Calculated properties

crystal	symmetry	system	method	remark	result
Sr2Mg2PdPtSi4	C222	+2.25% biaxial strain in the (100) plane	PBEsol	without LO-TO splitting	top optical phonon 371 cm⁻¹
Cs3KH4	Cmmm	-	PBEsol	-	shear modulus (Hill average) 7.91 GPa; Young's modulus (Hill average) 19.10 GPa; highest zone-centre vibration of the computed cell 752.5 cm⁻¹; Poisson's ratio (Hill average) 0.207; longitudinal speed of sound in a polycrystal 2.581 km/s; transverse speed of sound in a polycrystal 1.569 km/s
calcium tin telluride (CaSnTe$_{2}$)	P4/mmm	-	SCAN0	-	calculated smallest direct gap 1.217 eV
TiMo$_{7}$ intermetallic	P4/mmm	-2% biaxial strain in the (001) plane	r2SCAN	-	lattice constant a 4.359 Å; lattice constant c 6.397 Å; density 9.829 g/cm³; mean distance to the nearest neighbour 2.701 Å; shortest distance from Mo to its first shell of neighbours 2.698 Å; longest distance from Mo to its first shell of neighbours 2.708 Å
W2V2Si3Ge	Pm	-	PET-OMAD-S (machine-learned potential)	-	shear modulus (Hill average) 76.22 GPa; Young's modulus (Hill average) 202.0 GPa; Poisson's ratio (Hill average) 0.325; longitudinal speed of sound in a polycrystal 5.642 km/s; transverse speed of sound in a polycrystal 2.873 km/s; elastic Debye temperature 396.9 K
B$_{2}$AsSb	R3m	-3% uniaxial strain along [1-100]	LDA	-	volume 15.0 Å³ per atom
VNbCN	R-3m	-	HSE03	-	density of states within about 0.2 eV of the Fermi level 0.357 states/eV per atom
Ni$_{2}$CuIn intermetallic	P4/mmm	-	HSE06	-	density of states within about 0.4 eV of the Fermi level 0.267 states/eV per atom
hafnium platinum boride (HfPt$_{2}$B$_{2}$)	I4/mmm	-	PBEsol	-	volume 12.4 Å³ per atom
YRhC2	Amm2	-2% uniaxial strain along [010]	PBEsol	-	lowest optical phonon at the zone centre (negative if imaginary) 152.6 cm⁻¹
strontium zinc copper arsenide (Sr$_{2}$ZnCuAs$_{2}$)	P$\bar{6}$m2	-	PBEsol	-	resistivity times mean free path, ρλ (in the basal plane) 16.39 10⁻¹⁶ Ω m²; resistivity times mean free path, ρλ (along c) 105.4 10⁻¹⁶ Ω m²; Poisson's ratio (Hill average) 0.247; longitudinal speed of sound in a polycrystal 4.291 km/s; transverse speed of sound in a polycrystal 2.487 km/s; elastic Debye temperature 291.1 K
WTiS$_{2}$Se$_{2}$	P$\bar{6}$m2	-	r2SCAN+D3(BJ)	-	density 6.335 g/cm³; mean distance to the nearest neighbour 2.476 Å; lattice constant a 3.300 Å; lattice constant c 12.61 Å; mean distance from the Ti site to its 6 nearest neighbours 2.517 Å